First-principles data

r2SCAN+rVV10 predicts that amorphous Hf65La35 oxynitride with 50% N (remark: a learned potential made the glass) has a material density of 8.376 g/cm^3, a Young modulus of 113 GPa, an average cation coordination number of 5.76, an average bond length of 2.274 angstrom and a formation energy of -2.68 eV/atom.
r2SCAN+rVV10 predicts that amorphous Zr0.85Ti0.15O2 (remark: a learned potential made the glass) has a material density of 5.314 g/cm^3, a Young modulus of 143 GPa, an average cation coordination number of 6.51, an average bond length of 2.108 angstrom and a formation energy of -3.61 eV/atom.
a learned potential gives amorphous Sr0.54Si0.4Al0.06O1.43 a mass density ρm of 3.686 g/cm^3, an atom density of 64.98 atoms/nm³ and an average cation coordination number of 5.547.
r2SCAN+rVV10 gives amorphous ZrHfOxNy (Zr:Hf = 56:44, O:N = 80:20) (remark: a learned potential made the glass) a material density of 7.502 g/cm^3, a Young modulus of 152 GPa, an average cation coordination number of 6.34, an average bond length of 2.143 angstrom and a formation energy of -3.26 eV/atom.